Computed values

* OsSi [Pm-3m], free-standing 0.83 nm thick (110) film, conduction along [1-10] at 300 K, 4 atomic planes thick: PBEsol + non-self-consistent spin-orbit coupling on rescaled r2SCAN geometries (remark: not checked against measurements) G_ball/W 5.90 G₀/nm, area-specific ballistic conductance G_bal/A 0.550 ×10¹⁵ S/m², conductance per unit cross section relative to bulk in the ballistic limit 1.61, conductivity normalised by its bulk value at the same constant τ 0.982